Simulation summary

At the SevenNet-l3i5 (machine-learned potential) level, MgHfCuZn in F-43m shows a lowest optical phonon at the zone centre (negative if imaginary) of 118.9 cm⁻¹.
At the DFT-PBEsol level, In<sub>2</sub>Ge<sub>2</sub>ScGaTe<sub>6</sub> in C2, monoclinic shows a lowest optical phonon at the zone centre (negative if imaginary) of -34.56 cm⁻¹.